DFT results

| compound | space group | system | theory | remark | electric dipole moment of one repeat length of step (positive for work function change ΔΦ < 0) [D] |
|---|---|---|---|---|---|
| NiSi2 (nickel disilicide) | - | close-packed ledge of type A, with a fourfold microfacet, on (111)-oriented surfaces, fluorite structure, unreconstructed, full Si-Ni-Si trilayer termination, single-layer step on vicinal (223), terrace width 15.4 Å, second most stable edge in PBEsol at midpoint chemical potentials, lowest-coordinated edge atom 5-fold Si, 1 excess Si per period relative to bulk and terraces | RPBE on rescaled PBEsol geometries | rough, as it depends on the slab's thickness; such dipoles came out smaller than the few measured ones | -0.107 |
| CoSi2 (cobalt disilicide) | - | close-packed B-type step (triangular microfacet) on the (111) surface, fluorite-type, no reconstruction, one-trilayer-high step from the (110) vicinal surface, 4.3 Å wide terraces with full Si-Co-Si termination, edge termination ranked third in stability by PBEsol at the midpoint of the chemical potential range, minimum coordination number 4 (on Co), Si-deficient by 1 atom per period with respect to the crystal and its terraces | r²SCAN+rVV10 on rescaled PBEsol geometries | such dipoles came out smaller than the few measured ones | 0.412 |
| NiAl (nickel monoaluminide) | Pm-3m | step (edge ∥ [010]) on the (100) surface (Al termination), single-height unreconstructed steps separated by 11.4 Å terraces on (401), edge termination ranked second in stability by PBEsol at the centre of the chemical potential window, lowest coordination number 6 on Al, surplus of 0.5 Al atoms per period with respect to bulk and terraces | RPBE on rescaled PBEsol geometries | such dipoles came out smaller than the few measured ones | -0.111 |
| Cu (copper) | Fm-3m | [1-12] step on the (110) surface, vicinal model: unreconstructed (5 3 -1), single-height steps, terrace width = 4.1 Å | LDA on rescaled PBEsol geometries | rough, as it depends on the slab's thickness; such dipoles came out smaller than the few measured ones | 0.015 |
| Ir (iridium) | Fm-3m | [010] step on the (100) surface, vicinal model: unreconstructed (401), single-height steps, terrace width = 7.7 Å | LDA on rescaled PBEsol geometries | such dipoles came out smaller than the few measured ones | 0.260 |
| TiN (titanium nitride) | Fm-3m | [11-2]-oriented open step on the nitrogen-terminated (111) face, unreconstructed one-layer steps separated by 7.4 Å terraces on vicinal (375), minimum-energy edge termination in PBEsol with chemical potentials halfway between their limits, edge atom with fewest neighbors is N with 3, 1 fewer N per repeat length than bulk and terraces account for | DFT-PBEsol | such dipoles came out smaller than the few measured ones | 2.401 |
| Al3Sc (scandium trialuminide) | - | close-packed B-type step (triangular microfacet) on the (111) surface, L12 structure, unreconstructed, one layer high, from the vicinal (332) surface with terraces 13.3 Å wide, second lowest-energy edge termination in PBEsol at midway chemical potentials, whose least coordinated atom is Sc with 7 neighbours, with 0.33 more Sc atoms per period than the crystal and its terraces would have | LDA on rescaled PBEsol geometries | such dipoles came out smaller than the few measured ones | 0.495 |
| RuAl (ruthenium aluminide) | Pm-3m | step (edge ∥ [010]) on the (100) surface (Al termination), vicinal (501), terrace width = 14.9 Å, step height = 1 layer, unreconstructed, minimum-energy edge termination (PBEsol, midpoint μ), CN_min = 6 (Al), Al excess vs bulk + terraces = 0.5 atoms/period | LDA on rescaled PBEsol geometries | such dipoles came out smaller than the few measured ones | -0.459 |